| crystal | system | method | remark | result |
|---|---|---|---|---|
| surface-hydroxylated m-HfO2(-111), θ(terminal OH) = 2.3 nm⁻², θ(bridging OH) = 2.3 nm⁻² | etch step *Hf + *OH + HBr(g) → *Hf-Br + H2O(g) (HBr turning OH into H2O), 1.31 nm² supercell | RPBE//r²SCAN+rVV10 | not checked against measurements; no saddle was found; the barrier from the intact adsorbed state is unknown | overall energy barrier, desorption included (largest energy rise from any state to any later state) 0.48 eV |
| α-cristobalite SiO2(101) with 4.9 single silanols per nm² | Ti atom (in C12H33N4Ti; bonded to 4 N, and to O of the surface) of reacted Ti(NEtMe)4 (turned into C12H33N4Ti (with H from the slab, on O)), coverage 0.61 per nm² | r²SCAN on r²SCAN+rVV10 geometries | other products may be lower | ground-state Bader charge of Ti 2.11 e; final-state Bader charge of Ti, including the core-hole charge 1.83 e; screening electrons gained by the adsorbate with the core hole (Bader count, which overstates charge transfer) 0.19 |